{"formula": "a-Al2O3/a-SiO2 stack", "case": "O atom (bonded to 1 H at 0.98 Å and 2 Al at 1.76 to 1.92 Å; bonded to the added H; 5.6 Å into the amorphous Al2O3 from the interface) at interstitial H (charge +1; 5.1 Å into the amorphous Al2O3 from the interface) in a stack", "xc": "HSE06", "remark": "one small model of the interface; includes a wider rearrangement of the stack", "ground-state IAO charge of O [e]": -0.80}
{"formula": "Al2O3/Ge(001) stack", "case": "O atom (bonded to 3 Al at 1.77 to 1.88 Å; 6.0 Å into the amorphous Al2O3 from the interface) in a stack", "xc": "HSE06", "remark": "one small model of the interface", "ground-state IAO charge of O [e]": -0.89}
{"formula": "a-HfO2/a-In2O3 stack", "case": "O atom (bonded to 4 Hf at 2.13 to 2.28 Å; 4.8 Å into the amorphous HfO2 from the interface) in a stack", "xc": "HSE06", "remark": "one small model of the interface", "ground-state IAO charge of O [e]": -0.78}
{"formula": "interface model of monoclinic HfO2(001) on a-SiO2", "case": "O atom (bonded to 1 Si at 1.61 Å and 2 Hf at 2.20 to 2.34 Å; 4.7 Å from the defect's centre; 0.2 Å into the monoclinic HfO2 from the interface) at an O vacancy with 2 La in place of 2 Hf beside it (charge -2; 1.0 Å into the monoclinic HfO2 from the interface) in a stack", "xc": "HSE06", "remark": "one small model of the interface; includes a wider rearrangement of the stack", "ground-state IAO charge of O [e]": -0.89}
{"formula": "a-Al2O3/a-In3GaZn2O8 stack", "case": "O atom (bonded to 1 H at 1.01 Å, 1 Zn at 2.02 Å and 2 In at 2.12 to 2.41 Å; bonded to the added H; 6.6 Å into the amorphous In3GaZn2O8 from the interface) at Sn on In's site with added H (charge +2; 7.1 Å into the amorphous In3GaZn2O8 from the interface) in a stack", "xc": "HSE06", "remark": "one small model of the interface", "ground-state IAO charge of O [e]": -0.86}
{"formula": "SiO2 on the polar planes of Al0.25Ga0.75N", "case": "O atom (bonded to 1 Si at 1.62 Å and 1 Al at 1.75 Å with an angle of 125°; 0.9 Å into the amorphous SiO2 from the interface at the metal face (0001) of Al0.25Ga0.75N) in a stack", "xc": "HSE06", "remark": "one small model of the interface", "ground-state IAO charge of O [e]": -0.93}
{"formula": "a-Al2O3/a-InGaZnO4 stack", "case": "O atom (bonded to 3 Al at 1.83 to 1.89 Å; 2.7 Å from the defect's centre; 1.3 Å into the amorphous Al2O3 from the interface) at Sn on Ga's site with added H (charge +2; 0.5 Å into the amorphous InGaZnO4 from the interface) in a stack", "xc": "HSE06", "remark": "one small model of the interface; includes a wider rearrangement of the stack; atoms move off their sites", "ground-state IAO charge of O [e]": -0.90}
{"formula": "Si4O5N2/Si(001) stack", "case": "O atom (bonded to 2 Si at 1.64 Å with an angle of 154°; 2.6 Å from the defect's centre; 3.5 Å into the amorphous Si4O5N2 from the interface) at an O vacancy (charge 0; 4.8 Å into the amorphous Si4O5N2 from the interface) in a stack", "xc": "HSE06", "remark": "one small model of the interface", "ground-state IAO charge of O [e]": -0.90}
{"formula": "HfO2 on the In-terminated (001) face of InP", "case": "O atom (bonded to 3 Hf at 2.10 to 2.12 Å; 5.2 Å into the amorphous HfO2 from the interface) in a stack", "xc": "HSE06", "remark": "one small model of the interface", "ground-state IAO charge of O [e]": -0.79}
{"formula": "amorphous Y2O3 on amorphous SiO2", "case": "O atom (bonded to 2 Si at 1.62 to 1.64 Å with an angle of 130°; 5.7 Å into the amorphous SiO2 from the interface) in a stack", "xc": "HSE06", "remark": "one small model of the interface", "ground-state IAO charge of O [e]": -0.91}
{"formula": "amorphous SiO2 on amorphous InGaZnO4", "case": "O atom (bonded to 2 Ga at 1.82 to 1.92 Å and 1 In at 2.18 Å; 5.1 Å into the amorphous InGaZnO4 from the interface) in a stack", "xc": "HSE06", "remark": "one small model of the interface", "ground-state IAO charge of O [e]": -0.81}
{"formula": "(100)-oriented orthorhombic Hf0.5Zr0.5O2 on amorphous SiO2", "case": "O atom (bonded to 2 Zr at 2.04 to 2.25 Å and 2 Hf at 2.24 to 2.28 Å; 2.3 Å from the defect's centre; 2.4 Å into the orthorhombic Hf0.5Zr0.5O2 from the interface) at an O vacancy (charge 0; 3.0 Å into the orthorhombic Hf0.5Zr0.5O2 from the interface) in a stack", "xc": "HSE06", "remark": "one small model of the interface; the alloy is an ordered stand-in", "ground-state IAO charge of O [e]": -0.79}